Computed values

HZO (Pc, #7), $\mathrm{W_{Hf}}$-$\mathrm{Sr_{Hf}}$, polar orthorhombic phase, Hf and Zr in alternate (001) planes, charge -2, spin 1, about C1 symmetry, nucleus: Hf with 7 O at 2.04 to 2.25 Å, 3.49 Å from the atom with the most spin
functional: r2SCAN on HSE06 geometries
remark: hardly checked against measurements for such a metal; the isotropic part lacks core polarization
isotropic ¹⁷⁷Hf hyperfine coupling a: 6.61 MHz
axial ¹⁷⁷Hf hyperfine coupling b (A∥ = a + 2b): 0.33 MHz

HfO2 (Pca21), Mg on Hf's site next to Mg on Hf's site, charge -1, spin 1/2, about C1 symmetry, nucleus: Hf with 7 O at 2.04 to 2.50 Å, 3.25 Å from the atom with the most spin
functional: HSE06
remark: this charge is never the stable one; the electron may be partly the host's own; the isotropic part lacks core polarization
isotropic ¹⁷⁷Hf hyperfine coupling a: 0.41 MHz
axial ¹⁷⁷Hf hyperfine coupling b (A∥ = a + 2b): 2.17 MHz

monoclinic zirconia (P2$_1$/c, #14), $\mathrm{Hf_{Zr}}$-$\mathrm{Ge_{Zr}}$, charge -1, spin 1/2, about C1 symmetry, nucleus: Hf with 7 O at 2.04 to 2.27 Å, part of the defect, 3.06 Å from the atom with the most spin
functional: HSE06
remark: this charge is never the stable one; the isotropic part lacks core polarization
isotropic ¹⁷⁷Hf hyperfine coupling a: 2.35 MHz
axial ¹⁷⁷Hf hyperfine coupling b (A∥ = a + 2b): 0.40 MHz

HfSiO4 (I41/amd), Si on Hf's site next to Si on Hf's site, charge +3, spin 3/2, about C1 symmetry, nucleus: Hf with 8 O at 2.04 to 2.33 Å, 4.05 Å from the atom with the most spin
functional: PBEsol on HSE06 geometries
remark: the isotropic part lacks core polarization
isotropic ¹⁷⁷Hf hyperfine coupling a: -7.75 MHz
axial ¹⁷⁷Hf hyperfine coupling b (A∥ = a + 2b): -0.04 MHz

hexagonal La2O3 (P-3m1), Hf on La's site next to a vacancy of La, charge +1, spin 1/2, about C1 symmetry, nucleus: Hf with 6 O at 2.09 to 2.17 Å, part of the defect, 3.99 Å from the atom with the most spin
functional: DD-PBE0 on HSE06 geometries
remark: a lower, rearranged state exists; the isotropic part lacks core polarization
isotropic ¹⁷⁷Hf hyperfine coupling a: -0.34 MHz
axial ¹⁷⁷Hf hyperfine coupling b (A∥ = a + 2b): 0.03 MHz